DFT results

CdZn3As4O14 in P1
functional: MACE-MPA-0 (machine-learned potential)
volume: 13.0 Å³/atom

K2Li2ThS4 in C2/m
functional: SevenNet-l3i5 (machine-learned potential)
energy of formation: -1.59 eV/atom

AlCo2FeC in P4/mmm, +1% biaxial strain in the (100) plane
functional: revTPSS
density of states within about 0.2 eV of the Fermi level: 0.538 states/eV per atom
spin polarisation near the Fermi level: 2.91 %
largest spin moment on one atom: 0.616 μB

Cu2SrO2 in I4_1/amd, +1% uniaxial strain along [001]
functional: r²SCAN
lowest optical phonon at the zone centre (negative if imaginary): 51.88 cm⁻¹
mean lattice thermal conductivity at 300 K: 3.019 W/(m K)
lattice thermal conductivity across the c axis at 300 K: 2.917 W/(m K)
lattice thermal conductivity along the c axis at 300 K: 3.221 W/(m K)
mean lattice thermal conductivity at 300 K with a single isotope of each element: 3.033 W/(m K)

Zn4Se3Te in I-42m
functional: r2SCAN+D4
hole mass (harmonic mean over directions): 0.267 m_e

Zn4Be2S2TeSe3 in C2
functional: r²SCAN
hole mass (harmonic mean over directions): 0.359 m_e
highest zone-centre vibration of the computed cell: 513.0 cm⁻¹
energy of mixing from BeZn2SSe2 and BeZn2STe2 in the Imm2 structure: 8.549 meV/atom

HgSiSbH in P3m1
functional: DD-RSH-CAM
calculated smallest direct gap: 2.450 eV

PdRuLa2 in P4/mmm
functional: r²SCAN
remark: doubtful
mean Fermi velocity: 4.373 10⁵ m/s

Y2NBi in P4/nmm
functional: PET-OMAD-S (machine-learned potential)
volume: 22.6 Å³/atom

InAlN2 in P3m1, +1.6% uniaxial strain along [1-100]
functional: HSE06
calculated band gap: 2.05 eV
experimental value: Al0.5In0.5N (alloy, wurtzite, P63mc): optical gap = 2.56 eV (film, sputtered on sapphire, degenerate n-type 10^20-10^21 cm-3, Burstein-Moss shifted)

GaLi3P2O8 in C2/m
functional: r²SCAN
hole mass (harmonic mean over directions): 1.884 m_e

Cu2MgGeS2Te2 in Fmm2
functional: r²SCAN
energy of formation: -0.49 eV/atom

GaPSSe3 in P1
functional: r²SCAN
energy of formation: -0.40 eV/atom

Sn2ReTiS8 in C2/m
functional: HSE06
calculated band gap: 0.00 eV

Ca3PBr3 in Pm-3m
functional: r²SCAN
volume: 28.8 Å³/atom

AsSI in P21/m
functional: r2SCAN+D3(BJ)
energy of formation: -0.32 eV/atom

ScAlO3 in Pmc21
functional: PBEsol
static permittivity: 17.8

BeKP in P6_3/mmc
functional: sX-LDA
calculated smallest direct gap: 1.429 eV

TiZrGe in I4/mmm
functional: r²SCAN
lattice constant a: 3.810 Å
lattice constant c: 14.96 Å
density: 6.476 g/cm³
mean distance to the nearest neighbour: 2.737 Å
mean distance from Zr to its 5 nearest neighbours: 2.803 Å

ZrCo2P2 in P-3m1, +3% uniaxial strain along [11-20], other dimensions held
functional: r²SCAN
density of states within about 0.2 eV of the Fermi level: 0.824 states/eV per atom
energy relative to the unstrained cell: 10.88 meV/atom
uniaxial stress, positive in tension: 8.157 GPa

LaAcCs2SeS3 in Pm
functional: PBEsol
bulk modulus: 37 GPa

LT-PtTiGe
functional: r²SCAN
birefringence (extraordinary less ordinary index): 0.000

Zn2Mg2STe2Se in Pm
functional: r²SCAN
energy of formation: -0.96 eV/atom

Ta2NaKO6 in Fm-3m
functional: MACE-MPA-0+D3(BJ) (machine-learned potential)
lowest optical phonon at the zone centre (negative if imaginary): -40.20 cm⁻¹

MnVTaTi2 in Fmm2
functional: PBEsol
net moment: 0.02 μB/atom

Sr2La2Ag2SeS5 in Cm
functional: PBEsol
bulk modulus: 53 GPa

Zr3Au2Cd in P4/mmm
functional: PBEsol
lowest optical phonon at the zone centre (negative if imaginary): 60.18 cm⁻¹
resistivity from phonons at 300 K (in the basal plane): 20.23 μΩ cm
resistivity from phonons at 300 K (along c): 35.43 μΩ cm
electron-phonon coupling constant λ: 0.689
electrons' mean free path at 300 K: 3.868 nm

MgHgBeSe3 in Imm2
functional: PBEsol
energy of formation: -0.67 eV/atom

Pt2Ti2Sr in I4/mmm
functional: HSE06
density of states within about 0.2 eV of the Fermi level: 0.505 states/eV per atom

TiYSi in P4/nmm
functional: r²SCAN
remark: without LO-TO splitting
top optical phonon: 298 cm-1

Hf2MoSiC4 in P3m1
functional: PET-OMAD-S (machine-learned potential)
bulk modulus: 179 GPa

MoWTaSi6 in Fmm2
functional: r2SCAN+SOC
density of states within about 0.2 eV of the Fermi level: 0.262 states/eV per atom